Calculated properties

formula; symmetry; system; theory; remark; average volume per atom [Å3/atom]
Na2MoF5; P4/mmm; -; r2SCAN; not the ground state; 16.8
GeSi2; P-3m1; -1.5% biaxial strain in the (0001) plane; PBEsol; -; 20.3
GeIn2Te4; R3m; -; r2SCAN+rVV10+SOC; -; 30.0
ordered In0.75Ga0.25S; Cmcm; -; r2SCAN; -; 25.9
TiV2TaSi4; Pmm2; -; vdW-DF2; -; 15.3
WZn2Ag; P4/mmm; -; PET-MAD-S 1.6 (machine-learned potential); -; 15.1
NbNi2Al; P4/mmm; -; LDA; -; 12.3
Ta2GaC MAX phase; P63/mmc; +2.4% biaxial strain in the (0001) plane; HISS+SOC; -; 14.3